Simulation summary

trigonal ScHf₃C₂S₂ (P3m1, trigonal), (112̄0) face, thickness t = 8.4 Å
functional: r²SCAN
computed bandgap energy: 0.0 eV

trigonal Ru₅Ni₃ (P3m1, trigonal)
functional: SevenNet-l3i5 (machine-learned potential)
Hill shear modulus: 75.77 GPa
polycrystalline Young's modulus (Hill): 203.2 GPa
single-crystal elastic constant C11: 332.2 GPa
single-crystal elastic constant C12: 192.9 GPa
single-crystal elastic constant C13: 126.3 GPa
single-crystal elastic constant C33: 362.4 GPa

cubic Li₉NS₃ (Pm3̄m, cubic), Pb_Li (8-fold site), 1-in-36 replacement
functional: HISS
computed maximum bandgap in the neighbourhood of the Fermi energy: 2.310 eV
computed electronic gap between occupied and empty levels: 0.000 eV

2H-barium nickel trioxide, Mn_Ni, 1-in-12 replacement
functional: GGA-PBEsol
total spin moment per cell: 3 μB
max. atomic spin moment ms: 2.356 μB

tetragonal Y₅Ag (P4/mmm, tetragonal), (110) face, thickness t = 5.0 Å
functional: MACE-MPA-0 (machine-learned potential)
γ_surf: 0.9 J/m^2

Ag15InSn4 (P4/mmm), neutral Sn-on-Ag antisite (site 1 of 6), 40-atom cell, from the pure elements
functional: MACE-MPA-0 (machine-learned potential)
defect formation enthalpy ΔHf: 0.5 eV

orthorhombic SrPd₁₂ (Immm, orthorhombic)
functional: optB88-vdW
electronic DOS in a window of about ±0.4 eV centered on the Fermi energy: 1.391 states/eV per atom

triclinic CdSnPSb (P1, triclinic), Pb_Sn, 1-in-10 replacement
functional: r²SCAN+SOC
remark: doubtful: it includes the strain energy of another functional's geometry
ΔE_sub: 0.6 eV

L21 TmPd₂Sn
functional: HSE12s
total magnetic moment per atom: 0.5 μB/atom

TlCuS (P4/nmm)
functional: rVV10
B0: 35 GPa

rhombohedral CdHgZn₂Te₄ (R3m, rhombohedral), Ag_Zn (site 2 of 2), 1-in-8 replacement
functional: r²SCAN
unit cell dimension a: 4.473 Å
c lattice constant: 44.32 Å
average bond length at the dopant site (4 nearest neighbors): 2.756 Å
lattice volume change on a per-atom basis: 0.285 %

SrGeH6 (R-3m)
functional: PET-OMAD-S (machine-learned potential)
atomic volume: 10 Å³/atom